[mBEEF] Cs2SeS2 (space group Cmc21), neutral Se vacancy, 40-atom cell, from the pure elements (remark: doubtful: it includes the strain energy of another functional's geometry): defect formation energy = 0.78 eV
[optPBE-vdW] Rb2CuF5 (space group P4/mmm), neutral Cu interstitial, 32-atom cell, from the pure elements (remark: doubtful: it includes the strain energy of another functional's geometry): defect formation energy = -2.77 eV
[DFT (PBEsol)] K2NiF6 (space group Fm-3m, cubic), neutral F vacancy (V_F), 36-atom host supercell, chemical potentials taken from the elemental phases: defect formation energy = 2.25 eV
[DFT (r2SCAN)] Pd3Au4Bi (space group I4/mmm), neutral Bi vacancy, 32-atom cell, from the pure elements: defect formation energy = 1.02 eV
[DFT (LDA)] Bi3SbSTe5 (space group Cm, monoclinic), neutral Te vacancy (V_Te) (site 1 of 5), 30-atom host supercell, chemical potentials taken from the elemental phases: defect formation energy = 1.61 eV
[MACE-MPA-0 (machine-learned potential)] AgCu4AuSn2 (space group Amm2, orthorhombic), neutral Sn antisite on the Cu site (Sn_Cu) (site 1 of 2), 32-atom host supercell, chemical potentials taken from the elemental phases: defect formation energy = 1.02 eV
[optB88-vdW] Ba8Pt2Pd3 (space group C2/m), neutral Pt-on-Pd antisite (site 2 of 2), 26-atom cell, from the pure elements (remark: doubtful: it includes the strain energy of another functional's geometry): defect formation energy = -0.70 eV
[r²SCAN-L] Hf2Ti2VN5 (space group R-3m, rhombohedral), neutral Hf antisite on the Ti site (Hf_Ti), 40-atom host supercell, chemical potentials taken from the elemental phases (remark: doubtful: it includes the strain energy of another functional's geometry): defect formation energy = -0.25 eV
[DFT (PBEsol)] Ag7Al3 (space group P1, triclinic), neutral Al vacancy (V_Al) (site 1 of 3), 30-site supercell, μ_Al at the Al-rich limit: defect formation energy = 0.97 eV
[hybrid DFT (HSE06)] WCrB (space group Immm, orthorhombic), neutral Cr vacancy (V_Cr), 30-atom host supercell, chemical potentials taken from the elemental phases (remark: doubtful: it includes the strain energy of another functional's geometry): defect formation energy = 1.85 eV
[hybrid DFT (HSE06)] NbW2MoCo8 (space group P3m1, trigonal), neutral Mo antisite on the W site (Mo_W) (next to 12 Co, 1 Mo and 3 W), 36-atom host supercell, chemical potentials taken from the elemental phases (remark: doubtful: it includes the strain energy of another functional's geometry): defect formation energy = 0.07 eV
[DFT (r2SCAN)] ordered Mg0.5Zn1.5LaAl2 (space group P-4m2, tetragonal), neutral Mg antisite on the Al site (Mg_Al) (site 2 of 3), 30-atom host supercell, chemical potentials taken from the elemental phases: defect formation energy = 0.45 eV
[MACE-MPA-0 (machine-learned potential)] ordered HfSnS3.5Se0.5 (space group Pm, monoclinic), neutral S vacancy (V_S) (site 7 of 7), 24-atom host supercell, chemical potentials taken from the elemental phases (remark: doubtful: it includes the strain energy of another functional's geometry): defect formation energy = 1.84 eV
[DFT (PBEsol)] Rh3Ni2 (space group I4/mmm), neutral Ni-on-Rh antisite (next to 8 Ni and 4 Rh), 25-atom cell, Ni-rich: defect formation energy = 0.15 eV
[DFT (LDA)] Nb3Rh7 (space group P-1, triclinic), neutral Nb antisite on the Rh site (Nb_Rh) (site 1 of 4), 30-site supercell, μ_Nb at the Nb-rich limit (remark: doubtful: it includes the strain energy of another functional's geometry): defect formation energy = 0.10 eV
[DFT (PBEsol)] YFe6Ga6 (space group Immm, orthorhombic), neutral Fe vacancy (V_Fe) (site 2 of 2), 26-atom host supercell, chemical potentials taken from the elemental phases: defect formation energy = 1.92 eV
[PET-OMAD-S (machine-learned potential)] ordered Zr0.5Ti0.5Au3 (space group C2/m, monoclinic), neutral Zr vacancy (V_Zr), 32-atom host supercell, chemical potentials taken from the elemental phases: defect formation energy = 2.78 eV
[SevenNet-0 (machine-learned potential)] YSc2In3N6 (space group Pmm2, orthorhombic), neutral In vacancy (V_In) (site 3 of 3), 24-atom host supercell, chemical potentials taken from the elemental phases: defect formation energy = 2.12 eV
[DFT (PBEsol)] Cu6BiO8 (space group Fm-3m), neutral O vacancy, 30-atom cell, from the pure elements: defect formation energy = 2.21 eV
[DFT (PBEsol)] ordered Hf0.5Ti0.5N (space group P63/mmc, hexagonal), neutral Hf antisite on the Ti site (Hf_Ti), 32-atom host supercell, chemical potentials taken from the elemental phases: defect formation energy = 0.00 eV
[PET-OMat-S+D3(BJ) (machine-learned potential)] TiSi7C8 (space group Cm, monoclinic), neutral C vacancy (V_C) (site 1 of 8), 32-atom host supercell, chemical potentials taken from the elemental phases: defect formation energy = 3.30 eV
[PET-OMAD-S (machine-learned potential)] MgPt6Bi (space group P4/mmm), neutral Pt vacancy (next to 4 Mg and 8 Pt), 32-atom cell, from the pure elements: defect formation energy = 2.04 eV
[DFT (r2SCAN)] VWN2 (space group P3m1, trigonal), neutral W vacancy (Vac_W) (site 3 of 3), 48-atom host supercell, chemical potentials taken from the elemental phases: defect formation energy = -1.38 eV
[DFT (r2SCAN)] MgRhSi2 (space group Cmcm, orthorhombic), neutral Rh antisite on the Si site (Rh_Si), 32-atom host supercell, chemical potentials taken from the elemental phases: defect formation energy = 0.05 eV